DFT results

DD-PBE0 on HSE06 geometries run on wurtzite GaN, Cd-Li pair (Cd_Ga–Li_i), charge +1, spin 1/2, about Cs symmetry, nucleus: Ga with 4 N at 1.94 to 1.95 Å, 1.95 Å from the atom with the most spin finished: ⁶⁹Ga nuclear quadrupole coupling eQV_zz/h = 8.91 MHz, spin-up minus spin-down electron count in the atom's Voronoi cell = -0.004 electrons